Simulation summary

With r2SCAN+SOC, we obtain for Ti8SiC3 in R-3m a density of states within about 0.4 eV of the Fermi level of 0.654 states/eV per atom.
With HSE, we obtain for Mo<sub>Hf</sub> (13-fold site) in Hf<sub>6</sub>CoGa<sub>2</sub> in P-62m, #189 (Mo doping level: 8.33%) a density of states within about 0.4 eV of the Fermi level of 0.621 states/eV per atom.